First-principles data

Within HSE12, Hf2WTiSi4 (Pmm2) (on the lattice of Nb2WTiSi4) is found to have a theoretical energy gap of 0.00 eV.